First-principles data

DFT-PBEsol run on Mo on Hf's site in a stack of monoclinic HfO2(010) between Mo(110) electrodes, 2.2 Å from the electrode's outer plane at interface 1, at a site bonded to 1 Mo + 5 O, 9.4×10¹³ per cm² (remark: one site in one model) finished: number of electrons transferred from the defect to the electrode (Bader) = -0.93, Bader charge on Mo = 0.79 e
DFT (r2SCAN) run on amorphous oxide of In and Ga in the atomic ratio 3:1, O atom (bonded to 2 In and 1 Ga at 1.83 to 2.07 Å), pristine, quenched model 4 (remark: such values missed their lab check; a learned potential made the glass) finished: C_Q(¹⁷O) = 5.57 MHz, EFG tensor asymmetry = 0.35
ωB97M-V//ωB97X-D3(BJ) run on O-loss channel forming RuCl₃⁻ in DEA to gaseous RuOCl₃ (remark: not checked against measurements; unsure, as CCSD(T) disagrees) finished: thermochemical threshold at 0 K = 0.03 eV
RPBE//rev-vdW-DF2 run on C₂H₅* → CH₃* + CH₂* on Si-terminated TaSi₂(10-12) finished: transition-state energy relative to the adsorbed reactant = 1.82 eV
r²SCAN (VASP) run on AsGa (space group F-43m, No. 216), Be_Ga at the (111) intrinsic stacking fault, q = -1 (remark: not checked against measurements; uncertain by about 0.005 eV from the potential step across the fault) finished: dopant segregation energy at the site closest to the fault plane, taken from the side of the polar fault with the lower dopant energy, negative values meaning segregation is favored = 0.043 eV, minimum segregation energy over sites near the planar fault, for the side of the polar fault on which the defect has the lower energy, negative if bound to the fault = 0.017 eV
r²SCAN+rVV10 run on (001) surface of hydroxylated monoclinic HfO₂, 7.6 bridging OH groups per nm², following adsorption of 3.8 HF per nm², reaction HF(g) → HF(surface, split or whole), simulation cell with a 1.05 nm² cross-section parallel to the surface (remark: not checked against measurements) finished: average ΔE of reaction over the coverage range from zero to the present coverage = -1.67 eV, average reaction energy from 1.9 per nm² to this coverage = -1.54 eV
DFT (r2SCAN) run on Σ21 (111) twist grain boundary in fcc Al finished: maximum interstitial hole radius (hole center to nearest nucleus) = 2.01 Å
ωB97X-D3(BJ) run on gaseous SeI⁺, triplet, cation of: selenium monoiodide finished: distance between the selenium and iodine atoms = 2.329 Å
r²SCAN ΔSCF on r²SCAN+rVV10 geometries run on clean Ru(0001) surface, C atom (in C3H9Si; bonded to 3 H and Si; one of 3 alike) of the adsorbed product of the step SiMe3(NMe2) → SiMe3* + NMe2*, adsorbed at a surface density of 0.99 × 10¹⁴ per cm² (remark: its lab check passed, but had no case like this; the product may have lower forms) finished: binding energy E_b of the carbon 1s level with respect to the Fermi energy after calibration to one experimental line = 283.37 eV
rev-vdW-DF2 run on adsorbed tungsten cluster of 2 atoms on single-layer MoTe₂, unreacted with the surface (remark: the same calculation in r2SCAN+rVV10 missed its lab check; rests on an intact structure that is metastable against reacting with the surface) finished: energy of the heaped or upright form less the flat-lying form = 0.20 eV
DFT-PBEsol run on layered hexagonal AlN (layers constrained to be planar) with 16.7% of the cations replaced by B atoms that fill adjacent basal planes one after another, fully relaxed Al₄₀B₈N₄₈ supercell (remark: not checked against measurements) finished: a-axis length = 3.200 Å, lattice parameter c = 4.395 Å
DFT (LDA) run on a 3-layer stack of BN in Ab Bc Cb stacking, sites lettered from the bottom, anions in capitals (remark: not checked against measurements) finished: interplanar spacing across the van der Waals gap between layers 1 and 2 from the bottom = 3.229 Å, interplanar spacing across the van der Waals gap between layers 2 and 3 from the bottom = 3.254 Å
DFT (r2SCAN) run on 4H-CSi (space group P6₃mc, No. 186), complex formed by a N-for-C substitution and a P-for-C substitution, 4H polytype, charge 0, Cs symmetry, local vibrational mode: the only one, in a phonon gap (remark: its lab check passed, but had no case like this) finished: mode frequency (harmonic) = 715 cm^-1, harmonic vibrational frequency (96-site supercell, single k-point) = 690 cm^-1, harmonic frequency ω with nitrogen-15 substituted for the defect's nitrogen-14 atom = 703 cm^-1
ωB97M-V//ωB97X-D3(BJ) run on gaseous SiPhCl2, name: dichloro(phenyl)silicon (remark: not checked against measurements) finished: vertical ionisation energy (VIE) = 7.83 eV, first adiabatic ionization energy = 6.69 eV, E(neutral) − E(anion) with both at the neutral equilibrium geometry = 1.55 eV, electron affinity (adiabatic) = 2.46 eV, E(neutral) − E(anion) at the anion's equilibrium geometry = 3.26 eV
r²SCAN-D4//PBE0-D3(BJ) run on gas-phase reaction TeH(NHtBu) → TeH(NH2) + Me2C=CH2 (remark: not checked against measurements) finished: heat of reaction at 298 K (ΔH, negative if exothermic) = 70.1 kJ/mol
DFT (r2SCAN) run on amorphous oxide of In and Ga in the atomic ratio 1:1, Ga atom (with a share of the trapped electrons; neighbours O at 1.89, 1.93 and 1.96 Å; nearest metal In at 2.77 Å; 1.69 Å from the defect) at an O vacancy holding one H (charge -1; as H on metal; the missing O was bonded to 3 In and 1 Ga; nearest metals Ga at 1.7 Å, In at 1.8 Å, In at 2.5 Å, Ga at 3.6 Å and Ga at 3.7 Å) (remark: such values missed their lab check; a learned potential made the glass; metals trap two of the electrons, and in HSE06 such forms are almost never as stable as charge +1) finished: ⁷¹Ga quadrupolar coupling constant C_Q = -26.5 MHz, EFG tensor asymmetry = 0.12
rev-vdW-DF2 run on cyclo-CH₂CH₂CH₂CHCH adsorbed on Mo(321) (remark: this method missed its lab check) finished: chemisorption or physisorption energy (negative if bound) = -1.89 eV, formation energy relative to CH₄(g) and H₂(g) = 2.92 eV
RPBE run on P substituting for Ni at the NiAl(110)/Si-terminated 3C-SiC(111) coincidence interface, one impurity atom per 1.16 nm², near-coincidence match of 10:14 surface cells, in-plane rotation 10.9°, misfit accommodated by straining SiC 1.4% and -0.6% (remark: not checked against measurements; an idealized interface, with no sites tried inside the SiC) finished: segregation energy at the most stable site, relative to a substitutional site in bulk NiAl (negative = favorable segregation) = -1.34 eV
transition-state theory on ωB97M-V//PBE0-D3(BJ) run on the gas-phase reaction SiH3(NEt2) + NH3 → SiH2(NH2)(NEt2) + H2 (remark: not checked against measurements; the barrier from the reactants' complex may be much higher) finished: log10(k′/s⁻¹), with k′ the pseudo-first-order rate constant at 100 Pa co-reactant and 200 °C = -14.4, log10(k′/s⁻¹), with k′ the pseudo-first-order rate constant at 100 Pa co-reactant and 300 °C = -11.6, log10(k′/s⁻¹), with k′ the pseudo-first-order rate constant at 100 Pa co-reactant and 400 °C = -9.5
DFT (r2SCAN) run on a stack of Hf0.5Zr0.5O2/SiO2 on Si(001), interface 1, the upper (001) face of Si against SiO2 (remark: one small model of the interface; the same calculation in HSE06 missed its lab check) finished: valence band offset, E_VBM(Si) − E_VBM(a-SiO₂) = 3.37 eV, conduction band edge offset between Si and amorphous SiO₂ (positive when the Si edge is lower) = 2.23 eV
ωB97X-D3(BJ) run on gaseous Co(CO)4⁻, singlet, anion of: tetracarbonylcobalt finished: distance from central Co to ligand C = 1.757 Å, narrowest C–Co–C angle = 109 °, ∠(C–Co–C)_max = 110 °
DD-PBE0 on HSE06 geometries run on α-Al₂O₃ (space group R-3c, No. 167), complex formed by a N-for-O substitution and an Al monovacancy, charge -3, spin 1/2, about C1 symmetry, nucleus: Al with 5 O at 1.85 to 2.00 Å and 1 N at 1.89 Å, 1.89 Å from the atom with the most spin (remark: the isotropic part lacks core polarization) finished: isotropic hyperfine parameter a for ²⁷Al = -29.4 MHz, ²⁷Al anisotropic hyperfine constant b (A∥ = a + 2b) = 0.62 MHz
LC-ωPBE-D3(BJ)/SMD//B3LYP-D4 with no outer waters run on the aqueous conversion of [Zn(HS)(H2O)4]⁺ (distorted trigonal bipyramidal, singlet) to [Zn(HS)(H2O)3]⁺ (tetrahedral, singlet), balanced by liquid water; ligand, in any protonation state: sulfide (remark: not checked against measurements) finished: standard Gibbs energy change (ΔG°, 25 °C) = -5.5 kJ/mol
B2GP-PLYP-D3(BJ)//ωB97X-D3(BJ) run on Cl-atom loss on electron ionization of gaseous MoO₂Cl(OH) (products: MoO₂(OH)⁺ + Cl + 2 e⁻) (remark: not checked against measurements) finished: thermochemical threshold at 0 K = 13.11 eV